Calculated properties

tetragonal Cu2BeSiS4 (space group I-42m, #121), point defect Va_Be
functional: r2SCAN with HSE06 band edges
remark: further charges may be stable
unpaired electrons (charge -1): 1
unpaired electrons (charge -2): 0.00

orthorhombic perovskite LaScO3, point defect Va_La
functional: r2SCAN with HSE06 band edges
unpaired electrons (charge +3): 0.00
unpaired electrons (charge +2): 1
unpaired electrons (charge +1): 0.00
unpaired electrons (charge -2): 1
unpaired electrons (charge -3): 0.00

orthorhombic Cs(NH3)NH2 (space group Pnma, #62), point defect Ca_Cs
functional: r2SCAN with HSE06 band edges
unpaired electrons (charge +1): 0.00
unpaired electrons (charge 0): 1

Al5As3S3 (space group Pmm2), Al vacancy, site 1a at 0 0 0
functional: r2SCAN with HSE06 band edges
remark: further charges may be stable
unpaired electrons (charge +1): 0.00
unpaired electrons (charge -2): 1
unpaired electrons (charge -3): 0.00

monoclinic AuGaS2 (space group Cc, #9), point defect N_S, site 4a at 0.26 0.17 0.77
functional: r2SCAN with HSE06 band edges
remark: further charges may be stable
unpaired electrons (charge 0): 1
unpaired electrons (charge -1): 0.00

CaP2O6 (space group Cc), S on O's site, site 4a at 0.32 0.4 0.37
functional: r2SCAN with HSE06 band edges
remark: further charges may be stable
unpaired electrons (charge +2): 0.00
unpaired electrons (charge +1): 1
unpaired electrons (charge 0): 0.00

orthorhombic HgZn3Se4 (space group Pmn21, #31), point defect Se_i
functional: r2SCAN+rVV10 with HSE06 band edges
unpaired electrons (charge +1): 1
unpaired electrons (charge 0): 0.00

Ca3In2Si3O12 (space group Ia-3d), La on Ca's site
functional: r2SCAN with HSE06 band edges
remark: further charges may be stable
unpaired electrons (charge +1): 0.00
unpaired electrons (charge 0): 1